DFT results

formula, symmetry, case, theory, remark, result, measured
ZnBeS2, I-42d, "temperature: 300, bands: hse06, carriers: holes, doping: 19", perturbation theory (r2SCAN), -, "electronic permittivity, as AMSET was given it 5.2", -
NaGaSi2N4, I-4, -, hybrid DFT (HSE06), -, calculated least direct gap 4.67 eV, -
CaMg5Sb4, I-4m2, -, DFT (r2SCAN), -, electronic permittivity 9.85, -
Hg2In, #180, -, "a learned potential, harmonic, on a structure that the potential relaxed and DFT didn't", -, lowest optical phonon at Γ (negative if imaginary) by a learned potential -7 cm⁻¹; highest phonon at Γ without the LO shift by a learned potential 90 cm⁻¹; lowest phonon among the waves that double the cell (negative if imaginary) by a learned potential -2 cm⁻¹; top of the phonon spectrum by a learned potential 104 cm⁻¹, -
NH4F, #186, -, optB86b-vdW, -, energy of formation -0.9 eV per atom, "formation enthalpy = -464 kJ/mol (solid, 298 K)"
Li4O(O2), #187, -, DFT (r2SCAN), -, net moment 0.0 μB per atom, -
WC-type OsB, -, -, hybrid DFT (HSE06), -, calculated band gap 0.0 eV, -
Y2HfO5, Cmcm, -, hybrid DFT (HSE06), -, calculated least direct gap 5.96 eV; calculated band gap with spin-orbit coupling 5.82 eV; density 5.87 g/cm³; energy above competing phases 30 meV/atom, -
moëloite (Pb6Sb6S17), -, -, "r2SCAN, of the electrons alone, at long wavelengths", -, refractive index 3.212; birefringence 0.541, -
La2NBr2F, #72, -, DFT (r2SCAN), -, net moment 0.0 μB per atom, -
ZnPtF6, #148, -, DFT (r2SCAN), -, static permittivity behind the polarons 5.6, -
YPdGa2, Cmcm, -, "r2SCAN, from the optical spectrum", -, plasma energy of the free electrons 4.40 eV, -
TlPb2Bi, I4/mmm, -, r2SCAN+rVV10, -, density 11.22 g/cm³; energy above competing phases 40 meV/atom; cohesive energy 2.75 eV/atom; states at Fermi level 0.47 per eV per atom, -
Li3AuSe2, #72, -, hybrid DFT (HSE06), -, net moment 0.0 μB per atom, -
Rb4Hg3Sn3F18, #12, -, r2SCAN+rVV10, -, calculated Kane energy of the transition across the least direct gap 3.34 eV, -
Ra2LaI2Br5, #11, -, r2SCAN+rVV10, -, density 5.77 g/cm³; energy above competing phases 54 meV/atom; cohesive energy 4.06 eV/atom, -
Zr2N2Se, #194, -, DD-r2SCANH with spin-orbit coupling, -, excess of the least direct gap over the band gap by DD-r2SCANH 1.30 eV, -
Ba2Si, Pnma, -, hybrid DFT (HSE06), -, calculated least direct gap 0.28 eV, -
Nb2In7C, #160, -, DFT (r2SCAN), -, mean absorption of a small sphere in water from 700 to 1350 nm 2.0 μm² per μm³; mean absorption of a small sphere in water from 400 to 700 nm 8.1 μm² per μm³, -
SrCd3, #194, -, DFT (r2SCAN), -, density 6.40 g/cm³; cohesive energy 1.52 eV/atom; states at Fermi level 0.47 per eV per atom, -
TlTaBr8, #2, -, r2SCAN+rVV10, -, calculated band gap 1.8 eV, -
NaNdTi2O6, P-1, -, DFT (r2SCAN), 4f moments left out, net moment 0.0 μB per atom, -
Li2CaF4, #139, compare: mixture, RPBE, -, band gap in RPBE 7.20 eV, -
SnBrF, Ama2, -, DFT (r2SCAN), -, energy of formation -1.6 eV per atom, -